Calculated properties

## single Rh impurity atom in glassy SiOₓ with x = 1.5, q = +3, midgap Fermi level, mean over the most stable site in each supercell
HSE06 on r2SCAN geometries results
remark: not checked against measurements; the glass is a bond-switching model; the glass settled further in some cells
incorporation energy relative to an isolated Rh atom: 2.26 eV

## an extra Ir atom in amorphous SiO2 of ordinary density, built by bond switching, charge +2, Fermi level at mid-gap, mean over cells' lowest sites
r2SCAN meta-GGA results
remark: not checked against measurements; the glass is a bond-switching model
solution energy with bulk iridium as the reference state: 7.60 eV
incorporation energy relative to an isolated Ir atom: 0.49 eV

## titanium interstitial in amorphous Hf₄₁Si₁₁N₄₈, largest-void insertion with ionic relaxation, mean of the per-site values
PBEsol on r2SCAN geometries results
remark: not checked against measurements; a learned potential made the glass
solution energy with bulk titanium as the reference state: -0.62 eV

## an extra Rh atom in amorphous Si4O5N2, charge -1, Fermi level at mid-gap, mean over cells' lowest sites
r2SCAN meta-GGA results
remark: not checked against measurements; a learned potential made the glass
solution energy with bulk rhodium as the reference state: 2.19 eV
incorporation energy relative to an isolated Rh atom: -3.21 eV

## cubic NiSi₂ (space group Fm3̄m, No. 225), La-for-Si substitution (La_Si), element-rich limits at μ_i = μ_i(pure element) or where a vacancy formation energy reaches zero, other compounds neglected
r2SCAN meta-GGA results
remark: not checked against measurements
dissolution energy of La from bulk La (Ni-rich): 3.03 eV
dissolution energy of La from bulk La (Si-rich): 3.20 eV

## tetragonal MoSi₂ (space group I4/mmm, No. 139), Cd-for-Si substitution (Cd_Si)
optB86b-vdW on r2SCAN geometries results
remark: not checked against measurements; may not be converged with the cell's size
solution energy of Cd relative to bulk Cd and bulk Si: 2.51 eV

## aluminum interstitial in amorphous GeS₂, q = +3, midgap Fermi level, mean over the most stable site in each supercell
r2SCAN+rVV10 on r2SCAN geometries results
remark: not checked against measurements; a learned potential made the glass; charge or spin leaves the guest in some cells; the guest binds to a flaw of the glass in some cells
solution energy with bulk aluminum as the reference state: 0.53 eV
incorporation energy relative to an isolated Al atom: -3.21 eV

## cubic RuSi (space group Pm3̄m, No. 221), Be-for-Ru substitution (Be_Ru), element-rich limits at μ_i = μ_i(pure element) or where a vacancy formation energy reaches zero, other compounds neglected
r2SCAN meta-GGA results
remark: not checked against measurements
dissolution energy of Be from bulk Be (Ru-rich): 1.91 eV
dissolution energy of Be from bulk Be (Si-rich): 1.64 eV

## trigonal Ni₂Al₃ (space group P3̄m1, No. 164), Ge-for-Al substitution (Ge_Al), lowest-energy inequivalent site
r2SCAN meta-GGA results
remark: not checked against measurements
solution energy of Ge relative to bulk Ge and bulk Al: 0.48 eV

## cubic CoSi₂ (space group Fm3̄m, No. 225), Re-for-Co substitution (Re_Co)
r2SCAN meta-GGA results
remark: not checked against measurements
solution energy of Re relative to bulk Re and bulk Co: 2.22 eV

## cubic OsAl (space group Pm3̄m, No. 221), Ru-for-Os substitution (Ru_Os), element-rich limits at μ_i = μ_i(pure element) or where a vacancy formation energy reaches zero, other compounds neglected
RPBE on r2SCAN geometries results
remark: not checked against measurements
dissolution energy of Ru from bulk Ru (Os-rich): -0.53 eV
dissolution energy of Ru from bulk Ru (Al-rich): -1.26 eV

## Pd (space group Fm-3m), interstitial Br, most stable site, Br next to 6 Pd, Br taken from HBr with release of H2
RPBE on rescaled r2SCAN geometries results
remark: not checked against measurements; run without spin, though r2SCAN would give the crystal moments; the small cell strains the interstitial, raising its energy
energy of solution ΔE_sol (ZPE not included): 4.50 eV
energy of dissolution (r2SCAN ZPVE included): 4.52 eV

## HfN (space group Fm-3m), interstitial I, most stable site, I takes a site of N and pushes that atom out, I next to 6 Hf and 12 N, host N displaced off the lattice sites, I taken from HI with release of H2
r2SCAN meta-GGA results
remark: not checked against measurements; the lowest interstitial has a host atom off its site, which may take a high barrier to reach; the small cell strains the interstitial, raising its energy
energy of solution ΔE_sol (ZPE not included): 14.26 eV
E_sol (with ZPE): 14.29 eV

## extra Sb atom in phosphosilicate glass with one P to eight Si, q = -1, midgap Fermi level, mean over the most stable site in each supercell
PBEsol on r2SCAN geometries results
remark: not checked against measurements; the glass is a bond-switching model
solution energy with bulk antimony as the reference state: 3.63 eV
incorporation energy relative to an isolated Sb atom: 0.53 eV

## orthorhombic ZrSi₂ (space group Cmcm, No. 63), Li-for-Si substitution (Li_Si), lowest-energy inequivalent site
r2SCAN meta-GGA results
remark: not checked against measurements
solution energy of Li relative to bulk Li and bulk Si: 0.24 eV

## silver interstitial in amorphous Zr₂Al₂O₇, charge state 0, averaged over the lowest-energy site in each cell
DD-PBE0 on r2SCAN geometries results
remark: not checked against measurements; a learned potential made the glass; charge or spin leaves the guest in some cells
incorporation energy relative to an isolated Ag atom: 0.85 eV

## trigonal V₂N (space group P3̄1m, No. 162), Ir-for-vanadium substitution (Ir_V)
RPBE on r2SCAN geometries results
remark: not checked against measurements
solution energy of Ir relative to bulk Ir and bulk V: 2.60 eV

## Ru2Al3 (space group I4/mmm), Re on Al's site, the lowest of the inequivalent sites, rich limits set by the pure elements or spontaneous vacancies, ignoring other compounds
r2SCAN meta-GGA results
remark: not checked against measurements
dissolution energy of Re from bulk Re (Ru-rich): 0.46 eV
dissolution energy of Re from bulk Re (Al-rich): 1.73 eV

## an extra Ir atom in amorphous GeSe, charge -1, Fermi level at mid-gap, mean over cells' lowest sites
r2SCAN+rVV10 on r2SCAN geometries results
remark: not checked against measurements; a learned potential made the glass
solution energy with bulk iridium as the reference state: -0.59 eV
incorporation energy relative to an isolated Ir atom: -8.16 eV

## extra Ca atom in phosphosilicate glass with one P to eight Si, q = +1, midgap Fermi level, mean over the most stable site in each supercell
DD-PBE0 on r2SCAN geometries results
remark: not checked against measurements; the glass is a bond-switching model; charge or spin leaves the guest in some cells
incorporation energy relative to an isolated Ca atom: -3.57 eV

## extra Rh atom in densified amorphous SiO₂, charge state 0, averaged over the lowest-energy site in each cell
HSE06 on r2SCAN geometries results
remark: not checked against measurements; the glass is a bond-switching model
incorporation energy relative to an isolated Rh atom: -0.99 eV

## tantalum nitride (space group P-6m2, hexagonal), Au substituting for N
r2SCAN meta-GGA results
remark: not checked against measurements; may not be converged with the cell's size
heat of solution of gold (references: bulk Au, N₂): 12.23 eV

## hexagonal MoP (space group P6̄m2, No. 187), Mg-for-Mo substitution (Mg_Mo)
r2SCAN meta-GGA results
remark: not checked against measurements
solution energy of Mg relative to bulk Mg and bulk Mo: 1.54 eV

## vitreous Zr₂Al₂O₇, one H2 molecule, min.-energy site, 1 cell, d(center–nearest atom) = 2.57 Å in pristine glass, min. contact d(H···O) = 2.24 Å
PBE0-D3(BJ) on r2SCAN+rVV10 geometries results
remark: not checked against measurements; a learned potential made the glass; for the intact gas, which may also react with the glass
E_sol (vs. free gas, < 0 if bound): -0.04 eV